First-principles data

compound	symmetry	system	method	remark	shortest Cr–neighbor distance in the first coordination shell [Å]	maximum distance from Cr to its first-shell neighbors [Å]
NbMoCr3C2	Cm	-	DFT-r2SCAN	-	2.032	2.354
CrCo2PdN (chromium cobalt palladium nitride)	P4/mmm	+2.4% uniaxial strain along [001], other dimensions held	DFT-r2SCAN	doubtful: two programs disagree under PBEsol	2.015	2.015